Calculated properties

When Ag(111) slab, initially bare, with O surface coverage of 3.5 atoms per square nanometre (A = 0.86 nm² per surface cell) is calculated with RPBE//r2SCAN+rVV10 (remark: r2SCAN+rVV10 missed its lab check on level shifts), the work function (WF) is 5.38 eV and the work function change upon surface modification is 1.12 eV.